DFT results

When Bi4SnSe7 [P-3m1, trigonal] is calculated with LDA (VWN), the computed band gap E_g is 0.25 eV.
We ran r2SCAN on Sc4AsTe3 [Cmmm] and found that its mean atomic volume is 24.4 A^3/atom.
We ran HSE06 on WGe2 [P6_222, hexagonal] (same cell size and shape as CrGe2) and found that its lowest q = 0 optical phonon frequency ν_opt (minus sign if imaginary) is 132.8 cm^-1.
We ran PET-OMAD-S (machine-learned potential) on AuZr2B2 [Cmmm, orthorhombic] (remark: without LO-TO splitting) and found that its highest optical phonon frequency at Γ is 872 cm^-1.
When Na4H2O2BrCl [Pm, monoclinic] (-3% [010] uniaxial strain, lateral dimensions fixed) is calculated with PBEsol (remark: without LO-TO splitting), the highest optical phonon frequency at Γ is 3614 cm^-1.
We ran MACE-MPA-0 (machine-learned potential) on MoCrV10 [C2/m, monoclinic] and found that its mean atomic volume is 13.4 A^3/atom.
We ran r2SCAN on VNb2C2 [R-3m] and found that its density of states within about 0.2 eV of the Fermi energy is 0.408 states/eV per atom, its Drude plasma energy ħω_p averaged over directions is 4.852 eV, its intraband plasma frequency ω_p (E ∥ ab) is 4.687 eV, its c-axis Drude plasma frequency is 5.167 eV, its ρ_0λ averaged over transport directions is 12.57 10⁻¹⁶ Ω m² and its ρλ figure of merit for basal-plane transport is 13.32 10⁻¹⁶ Ω m².
When Ag2AsPN4 [I-4] is calculated with optB88-vdW, the mean atomic volume is 12.3 A^3/atom.